Calculated properties

crystal & space group & case & method & remark & ¹H A-tensor principal component of least magnitude [MHz] & intermediate-magnitude principal value of the ¹H hyperfine tensor [MHz] & strongest principal component of the ¹H hyperfine interaction [MHz] \\
\hline
zircon-type hafnium silicate & - & H$_{\mathrm{i}}$–F$_{\mathrm{O}}$ complex, charge -1, spin 1/2, about C1 symmetry, nucleus: H with 1 Si at 1.47 Å, part of the defect, 2.63 Å from the atom with the most spin & HSE06 & this charge is never the stable one & 0.73 & -22.4 & -24.3 \\
zinc-blende indium phosphide & F$\bar{4}$3m & H$_{\mathrm{i}}$–V$_{\mathrm{P}}$ complex, charge +1, spin 1/2, about Cs symmetry, nucleus: H with 2 In at 2.03 Å, part of the defect, 3.34 Å from the atom with the most spin & HSE06 & this charge is never the stable one & 44.6 & 45.1 & 52.6 \\
theta-alumina & C2/m & H$_{\mathrm{i}}$–Hf$_{\mathrm{Al}}$ complex, charge -1, spin 1/2, on the Al site with 6 O at a mean 1.93 Å, about Cs symmetry, nucleus: H with 2 Al at 1.77 Å and 1 Hf at 1.96 Å, part of the defect, 1.96 Å from the atom with the most spin & HSE06 & - & -8.82 & -26.9 & -37.7 \\